Q: What does r2SCAN+rVV10//rev-vdW-DF2 give for the reaction Ru(cymene)(chd)* → Ru(cyclo[C(C(CH3)2)CHCHC(CH3)CHCH])(chd)* + H* on Ru(0001) precovered with 7.5 O per nm² (1.59 nm² cell, chd: 1,3-cyclohexadiene, cymene: p-cymene) (remark: the same calculation in rev-vdW-DF2 missed its lab check on clean surfaces' barriers; it binds differently on the clean surface)?
A: The energy of the transition state less that on the clean surface, both relative to the gas is 1.33 eV.

Q: What does rev-vdW-DF2 give for the reaction Ir(cod)(Cp)* → Ir(cod)* + (Cp)* on Ir(211) precovered with 7.7 O per nm² (1.82 nm² cell, cod: 1,5-cyclooctadiene) (remark: this method missed its lab check on clean surfaces' barriers; the clean surface's value is doubtful; the clean surface was searched harder than the layer; DFT didn't follow the whole path; it binds differently on the clean surface)?
A: The energy of the transition state less that on the clean surface, both relative to the gas is 1.63 eV.

Task: estimate the RPBE//rev-vdW-DF2 result for SiH2I2* → SiHI2* + H* over Si-terminated tetragonal MoSi2(112) in the presence of 1.8 C6H6 per nm² (in-plane cell area 1.65 nm²) (remark: the clean surface was searched harder than the layer; the clean surface's cell may differ in width).
Answer: energy of the transition state less that on the clean surface, both relative to the gas 0.31 eV

Task: estimate the RPBE//rev-vdW-DF2 result for CH3CH(CH3)OH* dissociation to CH3CH(CH2)OH* and H* on the Mo(110) surface at a Cp precoverage of 2.3 nm⁻² (in-plane cell area 1.75 nm²) (remark: the clean surface's cell may differ in width).
Answer: energy of the transition state less that on the clean surface, both relative to the gas 0.57 eV

Q: What does optB88-vdW//rev-vdW-DF2 give for the reaction Ni(Cp)* → Ni* + (Cp)* on Ni/Si-terminated NiSi(111) precovered with 10.4 O per nm² (in-plane cell area 1.16 nm²) (remark: the same calculation in rev-vdW-DF2 missed its lab check on clean surfaces' barriers; the layer has a lower arrangement that the search missed; the saddle has no imaginary mode on a rigid slab; the surface itself rearranges; counts from the reactant's rearranged layer; the top may be too high, as its layer is in a higher form than the reactant's; the search may have missed a lower arrangement of the layer; may include a further rebuilding of the surface)?
A: The energy of the transition state less that on the clean surface, both relative to the gas is -0.19 eV.

Q: What does r2SCAN+rVV10//rev-vdW-DF2 give for the reaction HCOOH* → CHOH* + O* on Rh(111) precovered with 1.3 (Cp) per nm² (1.57 nm² cell) (remark: the same calculation in rev-vdW-DF2 missed its lab check on clean surfaces' barriers; the slab's lower magnetic state isn't used; the clean surface's cell may differ in width)?
A: The energy of the transition state less that on the clean surface, both relative to the gas is -0.03 eV.

Task: estimate the rev-vdW-DF2 result for Al(CH3)2Cl* → Al(CH3)2* + Cl* on the Al-terminated RuAl(100) surface with 2.5 acac/nm² preadsorbed (1.61 nm² cell, acac: acetylacetonate) (remark: this method missed its lab check on clean surfaces' barriers; the saddle has no imaginary mode on a rigid slab; it binds differently on the clean surface; the clean surface's cell may differ in width).
Answer: energy of the transition state less that on the clean surface, both relative to the gas 0.47 eV

Task: estimate the r2SCAN+rVV10//rev-vdW-DF2 result for the reaction AlH(CH3)2* → Al(CH3)2* + H* on Al/Sc-terminated Al3Sc(111) precovered with 5.2 I per nm² (1.16 nm² cell) (remark: the same calculation in rev-vdW-DF2 missed its lab check on clean surfaces' barriers; it binds differently on the clean surface).
Answer: energy of the transition state less that on the clean surface, both relative to the gas 0.59 eV

Q: What does r2SCAN+rVV10//rev-vdW-DF2 give for the reaction Pt(CH3)2(CO)2* → Pt(CH2)(CH3)(CO)2* + H* on Si-terminated PtSi(011) (axes b < a < c) precovered with 17.7 Pt per nm² (in-plane cell area 1.58 nm²) (remark: the same calculation in rev-vdW-DF2 missed its lab check on clean surfaces' barriers; the surface itself rearranges; only an estimate, as no saddle converged; the clean surface's value is doubtful; it binds differently on the clean surface)?
A: The energy of the transition state less that on the clean surface, both relative to the gas is -1.25 eV.

Q: What does optB88-vdW//rev-vdW-DF2 give for the reaction H2* + F* → HF* + H* on Ru/Si-terminated CsCl-type RuSi(110) precovered with 15.4 F per nm² (in-plane cell area 0.97 nm²) (remark: the same calculation in rev-vdW-DF2 missed its lab check on clean surfaces' barriers; the layer has a lower arrangement that the search missed; the surface itself rearranges; the layer rearranges into a lower form than its reference; the search may have missed a lower arrangement of the layer; may include a further rebuilding of the surface; the layer is metastable)?
A: The energy of the transition state less that on the clean surface, both relative to the gas is 0.82 eV.

Task: estimate the r2SCAN+rVV10//rev-vdW-DF2 result for the reaction WOCl4* → WCl4* + O* on Si-terminated tetragonal WSi2(112) precovered with 5.6 I per nm² (1.24 nm² cell) (remark: the same calculation in rev-vdW-DF2 missed its lab check on clean surfaces' barriers; the layer has a lower arrangement that the search missed; the barrier may be too high, as the path starts above the reactants' lowest state; the surface itself rearranges; the layer rearranges into a higher form than its reference, and a lower one may exist; may include a further rebuilding of the surface; the clean surface was searched harder than the layer; it binds differently on the clean surface).
Answer: energy of the transition state less that on the clean surface, both relative to the gas 1.99 eV

Task: estimate the RPBE//rev-vdW-DF2 result for AlH(CH3)2* → AlH(CH3)* + CH3* on Al-terminated Al3Ta(110) with 8.6 CH3O nm⁻² preadsorbed (in-plane cell area 1.4 nm²) (remark: the layer has a lower arrangement that the search missed; the surface itself rearranges; the layer rearranges into a higher form than its reference, and a lower one may exist; only an estimate, as no saddle converged; it binds differently on the clean surface).
Answer: energy of the transition state less that on the clean surface, both relative to the gas 2.82 eV

Q: What does optB88-vdW//rev-vdW-DF2 give for the reaction Ti(N(CH3)2)2Cl2* → Ti(N(CH3)2)2Cl* + Cl* on Si-terminated C54-TiSi2(111) precovered with 7.3 CH3 per nm² (in-plane cell area 1.36 nm²) (remark: the same calculation in rev-vdW-DF2 missed its lab check on clean surfaces' barriers; the layer has a lower arrangement that the search missed; the surface itself rearranges; counts from the reactant's rearranged layer; the top may be too high, as its layer is in a higher form than the reactant's; may include a further rebuilding of the surface; it binds differently on the clean surface)?
A: The energy of the transition state less that on the clean surface, both relative to the gas is 1.69 eV.